rock-salt calcium selenide(110) [#225], 6.3 Å film; revTPSS; surface energy 0.91 J/m²